First-principles data

DFT (PBEsol) run on BeZnS2 [Pmc2_1] finished: static k value = 8
r2SCAN meta-GGA run on Pd3PtAl8 [Pm-3m] finished: cell volume per atom = 17 Å³ per atom
SevenNet-l3i5 (machine-learned potential) run on ordered Mg0.75Hg0.25O [P4/mmm] finished: lowest optical phonon frequency at Γ (imaginary shown as negative) = -181.1 cm-1
DFT-LDA run on YPdP [P63/mmc], +1% biaxial strain in the (0001) plane finished: cell volume per atom = 18 Å³ per atom